Computed values

Calculations on a neutral Cl vacancy in Cs2SnCl2I2 (I4/mmm) (35-atom cell) with r2SCAN yield a net spin magnetic moment per cell of 0.998 μB and a largest on-site spin moment of 0.173 μB.

With r2SCAN, we obtain for a chromium-on-silicon substitution in pyrite-type SiN$_{2}$ (substituted fraction x = 1/16) a net spin magnetic moment per cell of 2 μB and a largest on-site spin moment of 1.935 μB.

Calculations on a cobalt-on-rhodium substitution in WRh$_{3}$ (No. 194) (substituted fraction x = 1/18) with HSE06 (remark: doubtful) yield a net spin magnetic moment per cell of 5.216 μB and a largest on-site spin moment of 2.253 μB.

Calculations on a neutral Mg vacancy in Mg2Rh5NiB2 (P4/mbm) (40-atom cell) with HSE06 (remark: doubtful) yield a net spin magnetic moment per cell of 5.823 μB and a largest on-site spin moment of 1.321 μB.

With r2SCAN+rVV10, we obtain for a nitrogen-on-oxygen substitution in a sheet of H$_{2}$P$_{2}$ZrO$_{6}$ (substituted fraction x = 1/18) a net spin magnetic moment per cell of 1 μB and a largest on-site spin moment of 0.554 μB.

Calculations on Ba substituting for K in KGaH (C2/m) (1 in 24) with B1WC yield a net spin magnetic moment per cell of 1 μB and a largest on-site spin moment of 0.023 μB.

Calculations on a neutral iodine-site vacancy (site 2 of 2) in NbCl$_{2}$I$_{2}$ (No. 71) (supercell of 40 atoms) with LDA (remark: doubtful: the moment doesn't fit the electron count, so bands are partly filled on this k-mesh) yield a net spin magnetic moment per cell of 0.749 μB and a largest on-site spin moment of 0.104 μB.

Calculations on a phosphorus-on-sulfur substitution (next to 1 Ca and 5 Sr) in Sr$_{3}$CaS$_{4}$ (No. 65) (substituted fraction x = 1/16) with r2SCAN+D3(BJ) yield a net spin magnetic moment per cell of 1 μB and a largest on-site spin moment of 0.631 μB.